Computed values

An ordered monolayer of the phosphonic acid C18H39O3P (R-PO(OH)2 → RPO3H* + H*, R = octadecyl, H* on a surface anion) on unmodified RuO2 (110) surface was studied in rev-vdW-DF2 (remark: not checked against measurements; r2SCAN+rVV10's magnetism here may be an artefact; a small difference, which magnifies errors; at one density or more, not every molecule is bonded to the surface; at one density or more, protons moved, so the layer isn't quite the equation's product; at one density or more, without spin, though the layer may be magnetic; at one density or more, a proton has passed between the heads, so the equation gives their average form), where its incremental reaction energy per added molecule (3.40 → 5.10 nm⁻², negative if exothermic) equals -2.5 eV.
Within r2SCAN meta-GGA, a substitutional boron impurity at the gallium site next to a substitutional lithium impurity at the gallium site in α-GaN (overall spin moment 1 μB when the defect charge is -1, 0 μB when it is -2) is found to have a mass-weighted displacement ΔQ between charge states -1 and -2 of 1.49 amu^½ Å and a largest shift in atomic position between the relaxed -1 and -2 charge states of 0.22 angstrom.
Within RPBE, Cu substituted for Si at the (211) twin boundary of C11b-type WSi2 (Γ = 1/0.85 atoms/nm²) (remark: not checked against measurements) is found to have a lowest segregation energy, referenced to a substitutional site in bulk WSi2 (negative values favour segregation) of -0.33 eV.
A loss peak (mostly the O-H stretch of hydrogen-bonded OH bonded to Si; the lower in wavenumber of 2 such) in the infrared difference spectrum (after less before, reacting groups only, field normal to the surface, 20 cm-1 line width) of the step Sn-O-H* + HfCl4 → Sn-O-HfCl3* + HCl (earlier: SnCl4 binds at O-H and loses Cl as HCl, then H2O replaces the grafted group's Cl with OH, releasing HCl (three times)) on SiO2(101) (α-cristobalite, 4.9 single silanols/nm²) (lateral cell size 1.6 nm²) was studied in r²SCAN+rVV10 (remark: not checked against measurements; the product may have lower forms), where its loss of infrared intensity per cell, expressed as that of a single line of equal height equals 130 km/mol.
Within LAK on r²SCAN geometries, a Zn atom (bonded to 4 O; 3.97 Å from the defect) at an O vacancy holding one H (charge +1; as H on metal; the missing O was bonded to 2 Ga and 1 Zn; nearest metals Zn at 1.6 Å, Ga at 1.7 Å, Ga at 3.1 Å, Ga at 3.1 Å and Ga at 3.3 Å) in a-InGaZnO (In:Ga:Zn = 1:4:1) (remark: such values missed their lab check; a learned potential made the glass) is found to have a ⁶⁷Zn quadrupolar coupling constant C_Q of 23.1 MHz.
Within PBEsol ΔSCF on r²SCAN+rVV10 geometries, a Cl atom (in Cl2Si; bonded to Si; one of 2 alike) of reacted SiCl4 (split into Cl2Si (on O) and 2 × Cl (on Ga)) on clean β-Ga2O3(010) surface (areal coverage of 0.73 per square nanometer) (remark: its lab check passed, but had no case like this; the surface is metastable, as it has a lower form; other products may be lower) is found to have an E_B(Cl 2p3/2) (adsorbate-free surface E_vac = 0, calibrated to one experimental line) of 205.58 eV.
Within PBE0-D3(BJ)/SMD//B3LYP-D4 with 12 explicit outer waters, the ionization of [WO2(C3H3O4)2(H2O)] in water to its conjugate base [WO2(C3H3O4)2(OH)]⁻ and H⁺ (ligand, in any protonation state: malonate) (remark: the same calculation in ωB97M-V/SMD missed its lab check; the method's mean absolute error on like measurements is 2.2 log units; a species often fell apart among outer waters) is found to have a pKa (25 °C) of 1.0.
Within r2SCAN meta-GGA, an O atom (bonded to 1 In, 1 Ga and 1 Zn; 2.85 Å from the defect) at an O vacancy (charge 0; the missing O was bonded to 1 In and 2 Ga; nearest metals Ga at 1.5 Å, Ga at 1.6 Å, In at 2.3 Å, Zn at 2.9 Å and Zn at 2.9 Å) in a-InGaZnO (In:Ga:Zn = 1:2:1) (remark: such values missed their lab check; a learned potential made the glass; the sign means little, as η is near 1) is found to have a ¹⁷O QCC (C_Q) of 4.55 MHz and an electric field gradient asymmetry parameter of 0.95.
An ordered monolayer of the phosphonic acid C8H19O3P (R-PO(OH)2 → RPO3H* + ½ H2, R = octyl) on bare WC(0001), ending in W (2-molecule cell, 3.9 molecules/nm²) was studied in optB88-vdW on rev-vdW-DF2 geometries (remark: not checked against measurements), where its reaction energy per molecule relative to the uncoated surface and gas-phase molecules (negative = favorable) equals -3.65 eV.
A substitutional germanium impurity at the silicon site next to a substitutional hafnium impurity at the silicon site in β-Si3N4 (M_tot = 1 μ_B at q = -1, M_tot = 0 μ_B at q = -2, metastable state at q = -2) was studied in r2SCAN meta-GGA (remark: one charge is never the lowest (negative U); this method missed its lab check), where its ε(−1/−2) − E_v equals 4.46 eV and its E_c − ε(−1/−2) equals 0.52 eV.
Within HSE06 hybrid DFT, a substitutional aluminum impurity at the magnesium site next to a substitutional titanium impurity at the magnesium site in periclase (MgO) (charge +1, spin 1, about C2v symmetry, nucleus: O with 5 Mg at 2.05 to 2.11 Å and 1 Ti at 2.17 Å, 2.17 Å from the atom with the most spin, mean of 2 alike) is found to have a ¹⁷O Fermi contact term of 1.02 MHz, a ¹⁷O dipolar hyperfine coupling T (A∥ = a_iso + 2T) of -1.57 MHz, a nuclear quadrupole coupling constant of ¹⁷O of 0.29 MHz, an asymmetry parameter η of 0.59, an atomic spin population (Voronoi partitioning) of 0.047 electrons and a N_p↑ − N_p↓ in the atom's PAW sphere of 0.012 electrons.
Within PBEsol on HSE06 geometries, Hf on Ga's site in zinc-blende GaP (F-43m) (charge 0, spin 1/2, about D2 symmetry, nucleus: P with 3 Ga at 2.35 to 2.36 Å and 1 Hf at 2.49 Å, 2.49 Å from the atom with the most spin, mean of 4 alike) (remark: the isotropic part lacks core polarization; in a test radical the isotropic part was over 25% off the all-electron value) is found to have an isotropic hfcc a(³¹P) of -32.9 MHz and an anisotropic part of the ³¹P hyperfine tensor, (A∥ − a_iso)/2 of 0.80 MHz.
the second intermediate in the aqueous cleavage of the Ge-N bond of GeF3-NH2 (a cluster model of the oxidised surface of a nitride of Ge) by water (3 further explicit waters, in pure water, associative path; at this point: adduct) was studied in B3LYP-D4/C-PCM, where its Ge-N bond distance (bond to the leaving group) equals 1.861 angstrom, its d(Ge–O) of the new bond equals 1.800 angstrom and its angle θ between the newly formed bond and the bond to the leaving group (LG) equals 122 degrees.
Within rev-vdW-DF2 with spin-orbit coupling, a 3-layer stack of α-In2Se3-type Ga2Se3 (fourfold side down) in AbBcA BcCaB CaAbC stacking (sites lettered from the bottom, anions in capitals) (remark: not checked against measurements; rough, as the gap is nearly or fully closed) is found to have a CBM weight on layer 2 from the bottom of 1 % and a CBM weight on layer 3 from the bottom of 96 %.
Within HSE06 hybrid DFT, Ti on Hf's site next to interstitial H in HfZrO4 (Pc) (polar orthorhombic phase, Hf and Zr in alternate (001) planes, charge -2, spin 1/2, about C1 symmetry, nucleus: Zr with 7 O at 2.05 to 2.25 Å, 3.42 Å from the atom with the most spin) (remark: hardly checked against measurements for such a metal; the isotropic part lacks core polarization) is found to have an axial hyperfine parameter b of ⁹¹Zr (defined by A∥ = a + 2b) of 0.19 MHz.
An N atom (in C2H6N; bonded to 2 C, and to Si of the surface) of the adsorbed product of the step Si-H* + HfCp(NMe2)3 → Si-NMe2* + HfH(C5H5)(NMe2)2 on H-terminated Si(100)-(2×1) (one H per dimer atom) (areal coverage of 0.85 per square nanometer) was studied in r²SCAN ΔSCF on r²SCAN+rVV10 geometries (remark: not checked against measurements; the product may have lower forms), where its core-level N 1s binding-energy shift relative to N bonded to 2 C and Hf in gaseous HfCp(NMe2)3, a mean over 3 such atoms equals -0.03 eV, its ΔE_IS(N 1s) relative to N bonded to 2 C and Hf in gaseous HfCp(NMe2)3, averaged over 3 such atoms equals 1.22 eV and its final-state component of the N 1s XPS shift relative to N with 2 C and Hf neighbors in gaseous cyclopentadienyltris(dimethylamido)hafnium, a mean over 3 such atoms equals -1.25 eV.